We ran DFT-PBEsol on PdNi<sub>3</sub>SiGe<sub>3</sub> (space group Pm) (+1.12% [001]/[010] shear strain) and found that its average nearest-neighbor distance is 2.344 Å, its minimum distance from Pd to its nearest neighbors is 2.420 Å and its maximum distance from Pd to its first-shell neighbors is 2.874 Å. When SnPtSe<sub>4</sub> (space group P2/m) is calculated with PBE+D3(BJ), the D<sub>calc</sub> is 7.779 g/cm³, the average nearest-neighbor distance is 2.567 Å, the unit cell dimension a is 5.346 Å, the lattice parameter b is 3.820 Å, the c-axis lattice parameter is 6.583 Å and the β angle of the conventional unit cell is 90.92 °.